cubic W3Cu2SiC in Fd-3m was studied in r²SCAN, where its crystallographic density D_x equals 13.99 g/cc, its formation energy with respect to competing phases equals -17 meV atom⁻¹, its atomisation energy per atom equals 6.42 eV/atom and its density of states at the Fermi energy equals 0.06 per eV per atom.

Within r²SCAN, a (0001) slab of trigonal V2Cd2C in P-3m1 is found to have a surface energy per unit area of 0.75 J m-2.

orthorhombic Hf2Nb3AlSi2As in Pnma was studied in r²SCAN, where its V/N equals 16.9 Å3/atom.

Within r²SCAN, orthorhombic KSi3As2P in Pbam is found to have a calculated band-gap energy of 1.87 eV.

trigonal Ba3SbTe in P3m1 was studied in HSE, where its calculated band-gap energy equals 0.26 eV.

Within r2SCAN+rVV10, tetragonal KNiGe in P4/nmm is found to have a K_0 of 26 GPa.

Within r2SCAN+rVV10, Bi30MoSbSe40S8 in P1 is found to have a K_0 of 29 GPa.

rhombohedral Be6HgH12 in R-3 was studied in r²SCAN, where its crystallographic density D_x equals 2.36 g/cc, its formation energy with respect to competing phases equals 35 meV atom⁻¹ and its atomisation energy per atom equals 2.75 eV/atom.

cubic Pt3In3Sn4 in Im-3m was studied in r²SCAN, where its net magnetic moment μ equals 0.00 Bohr magnetons per atom.

triclinic Cd14GeTe16 in P1 was studied in r2SCAN+rVV10, where its net magnetic moment μ equals 0.00 Bohr magnetons per atom.

orthorhombic Bi3SbS6 in Pmc21 was studied in r2SCAN+rVV10, where its V/N equals 25.0 Å3/atom.

hexagonal Pd3Pt3BeTe2 in P-62m was studied in r²SCAN, where its crystallographic density D_x equals 13.02 g/cc, its atomisation energy per atom equals 4.50 eV/atom and its density of states at the Fermi energy equals 0.494 per eV per atom.

Within r2SCAN+rVV10, trigonal W2As3S4 in P312 is found to have a crystallographic density D_x of 6.07 g/cc, a formation energy with respect to competing phases of 23 meV atom⁻¹ and an atomisation energy per atom of 4.84 eV/atom.

Within r²SCAN, the (112) surface of Zr3Al in I4/mmm is found to have a surface energy per unit area of 1.68 J m-2.

cubic ThNiSn in F-43m was studied in r²SCAN, where its K_0 equals 105 GPa.

Within HSEsol, La4Zn3O4TeSe2S2 in I-4m2 is found to have a net magnetic moment μ of 0.00 Bohr magnetons per atom.

Within r2SCAN+rVV10, monoclinic SiAsSe in P21/c is found to have a net magnetic moment μ of 0.00 Bohr magnetons per atom.

Within r²SCAN, a (101) slab of tetragonal TbCu2Si2 in I4/mmm is found to have a vacuum work function of 3.15 eV.

Within r²SCAN, orthorhombic Hf2Ti19Al39 in Pmmm is found to have a shear modulus of elasticity of 87 GPa and a modulus of elasticity of 210 GPa.

orthorhombic Er2RhSi2B in Fddd was studied in r2SCAN+rVV10, where its V/N equals 16.9 Å3/atom.

Interstitial H in Mo20FeSi42 in P2 was studied in r²SCAN, where its interstitial hydrogen binding energy equals -1.53 eV, its partial atomic volume of a single added H atom equals 4.0 Å³ and its change in total cell magnetisation on addition of one hydrogen atom equals 0.32 Bohr magnetons.

Within r²SCAN, orthorhombic AgPd3S4 in Cmmm is found to have a shear modulus of elasticity of 15 GPa and a modulus of elasticity of 44 GPa.

Within r²SCAN, rhombohedral zinc hexafluorogermanate in R-3 is found to have a V/N of 11.8 Å3/atom.

Within r²SCAN, trigonal MgHgAl in P-3m1 is found to have a crystallographic density D_x of 6.83 g/cc, a formation energy with respect to competing phases of 187 meV atom⁻¹, an atomisation energy per atom of 1.89 eV/atom and a density of states at the Fermi energy of 0.43 per eV per atom.